Simulation summary

r²SCAN predicts that ordered CuGa0.5Al0.5S2 (I-4, #82) has an electrons per atom (filled shells, Cu 3d) of 9.8, a band centre from the valence band top (filled shells, Cu 3d) of -1.67 eV, an electrons per atom (filled shells, Ga 4s) of 1.0, a band centre from the valence band top (filled shells, Ga 4s) of -8.62 eV, an electrons per atom (filled shells, Ga 4p) of 1.7 and an electrons per atom (filled shells, Al 3p) of 1.6. r²SCAN gives ordered AlSb0.125As0.875 (F-43m, #216) a mean Bader basin volume (Al) of 7.7 Å³, a mean Bader basin volume (Sb) of 44.3 Å³ and a mean Bader basin volume (As) of 39.0 Å³. HSE06 predicts that MgPbF6 (R-3, #148) has a theoretical least direct gap of 5.49 eV, a theoretical band gap with spin-orbit coupling of 5.46 eV and a theoretical least direct gap with spin-orbit coupling of 5.50 eV. HSE06 gives K(NH3)2Cl (C2/c) a theoretical band gap of 5.99 eV.